compound  space group  functional  result
RbInH2  Cmcm  r2SCAN  volume 23.8 Å^3/atom
Ba2CuTaO6  Fm-3m  r2SCAN  calculated density 7.79 g cm⁻³; crystal binding energy relative to isolated atoms 5.90 eV atom⁻¹